DFT results

Formula  Symmetry  Functional  Shear modulus [GPa]  Young's modulus [GPa]
cubic TaMnFeSi  F4̄3m, #216  DFT (r2SCAN)  155  390
V5Mn4Fe2  P4/mmm  DFT (r2SCAN)  94  218
MoPt2-type VPt₂  -  DFT (r2SCAN)  119  306
triclinic CsBaSr₂Mg₇Al₉N₁₆  P1, #1  DFT (r2SCAN)  93  229
Au2Ti4N3  P-3m1  DFT (PBEsol)  97  253
orthorhombic BaCu₂Te₂  Pnma, #62  DFT (r2SCAN)  22  59
orthorhombic CoRuP₂  Pmn2₁, #31  DFT (r2SCAN)  107  275
trigonal Mg₄In₄SiTe₁₂  P3, #143  r²SCAN+rVV10  13  34
monoclinic PbCu₆MnW₈O₃₂  C2, #5  r²SCAN+U  36  99
tetragonal TiTe₄  P4/mcc, #124  r²SCAN+rVV10  24  58
trigonal Ca₁₀AgO₂(PO₄)₆  P3̄, #147  DFT (r2SCAN)  45  115
Cd3TeI4  I-4m2  r²SCAN+rVV10  7  18
tetragonal LiTlCd₂Te₄  I4̄2m, #121  r²SCAN+rVV10  12  31
monoclinic Ca₄Re₇O₂₈  C2/c, #15  DFT (r2SCAN)  18  48
trigonal TlAlTeO₆  P321, #150  DFT (r2SCAN)  73  192
Ti7O13  P-1  r²SCAN+U  93  242
TaW2Pd  P4/nmm  DFT (r2SCAN)  118  307
orthorhombic TiV₃Pt₈  Amm2, #38  DFT (r2SCAN)  76  206
Ta3Co2Ni4  I4/mmm  DFT (r2SCAN)  90  237
orthorhombic Re₃MnIr₄  Pmma, #51  DFT (r2SCAN)  198  496
tetragonal LiCu₂B₃S₆  I4̄2d, #122  r²SCAN+rVV10  59  150
monoclinic LiGeSi₃As₄  Cm, #8  r²SCAN+rVV10  19  46
rhombohedral Ti₂PTeS  R3m, #160  r²SCAN+D3  35  87
Ti3SnO8  P-4m2  DFT (r2SCAN)  57  155